Task: estimate the ωB97M-V/SMD//B3LYP-D4 result for the aqueous cleavage of the Al-O bond of AlF2(H2O)-OAl(OH)2(H2O) (a cluster model of Al2O3) by HF with H3O⁺ (3 further explicit waters, etchant at 1 mol/L, its parts already together, a path on which the metal first binds the new group) (remark: this method missed its lab check; the metal has fewer neighbors than in many solids, so may react far more easily than its film; the metal may hold too few waters; ωB97M-V's barriers on metals are below measured ones; forms with a further bridge, which can be much lower, were left out).
Answer: contribution of the gas-phase electronic energy to Δ‡G at T = 25 °C 83.8 kJ mol⁻¹, solvation part of ΔG_act (continuum model, T = 25 °C) -57.4 kJ mol⁻¹, contribution of the zero-point energy change to the free energy of activation at 25 °C 6.3 kJ mol⁻¹, thermal enthalpy contribution to ΔG‡ at 25 °C -3.6 kJ mol⁻¹ and entropy term (-TΔS) of the free energy barrier at 25 °C 8.4 kJ mol⁻¹

Q: What does optB88-vdW//r2SCAN+rVV10 give for an inhibitor layer of HCOOH (bound by HCOOH → CHO2* + ½ H2) on Mo (110), bare (supercell area of 1.54 nm²) (remark: r2SCAN+rVV10 missed its lab check on layers' densities and losses; the full layer is bonded otherwise than a lone molecule)?
A: The saturation packing density, limited by available sites or by a loss of over 1.7 eV in energy gain relative to the first molecule is 7.2 molecules per nm².

Q: What does DFT-HSE06 give for an interface-adjacent O vacancy in the Al2O3/In0.5Ga0.5As(001) heterostructure with a cation-terminated In0.5Ga0.5As surface (4.5 Å into the amorphous Al2O3 from interface 2, the lower cation-terminated (001) face of In0.5Ga0.5As against Al2O3, at a site bonded to 3 Al) (remark: one site in one model; one charge is only metastable; a lower structure may be missing; this method missed its lab check)?
A: The +2/0 CTL referenced to the VBM of amorphous Al2O3 is 4.11 eV and the energy from the +2/0 transition level up to the amorphous Al2O3 CBM is 1.33 eV.

Q: What does DFT-r2SCAN give for an In atom (bonded to 6 O; 2.60 Å from the defect) at interstitial H (charge -1; as a hydroxyl; nearest metals Zn at 2.2 Å, Zn at 2.4 Å, Zn at 2.4 Å, In at 2.6 Å and Zn at 2.7 Å) in amorphous In-Zn mixed oxide with a molar In-to-Zn ratio of 1:3 (remark: such values missed their lab check, which had only other elements; a learned potential made the glass; it may ionize in a larger cell; metals trap two of the electrons, and in HSE06 such forms are almost never as stable as charge +1; includes a lasting rearrangement of the glass; the sign means little, as η is near 1)?
A: The quadrupole coupling constant C_Q of ¹¹⁵In is 210 MHz and the EFG asymmetry parameter η is 0.93.